DFT results

clean (101̄0) surface of AlN, I atom (bonded to Al of the surface) of reacted SiH2I2 (split into H2ISi (on Al and N) and I (on Al)), θ = 1.08 nm⁻²
functional: PBEsol ΔSCF on r2SCAN+rVV10 geometries
remark: its lab check passed, but had no case like this; other products may be lower
I 3d5/2 core-level binding energy (CLBE, from the surface's pre-adsorption vacuum level, aligned to one measured peak): 624.60 eV